Simulation summary

crystal & space group & case & method & hot-electron lifetime at 2 eV (G0W0) [fs] & hot-electron inelastic mean free path at 2 eV calculated with G0W0 [nm] & τ$_h$ at 2 eV (G₀W₀) [fs] & G0W0 hole inelastic mean free path at 2 eV [nm] & hot-electron inelastic mean free path at 5 eV calculated with G0W0 [nm] \\
\hline
orthorhombic CuNiSc & Pnma, no. 62 & start: r²SCAN & G0W0@r²SCAN & 5.6 & 1.1 & 5.6 & 0.5 & 0.348 \\